Calculated properties

Q: What does DFT-r2SCAN give for Cu1 La2 Ni1 (#225)?
A: The volume is 23.1 Å³/atom.

Q: What does r2SCAN-D4 give for SiO2 in the Theta-1 (TON) structure with 8 CF2 groups at bridging sites?
A: The stiffness under even strain is 48.2 GPa and the binding of H2O is 35.1 kJ/mol.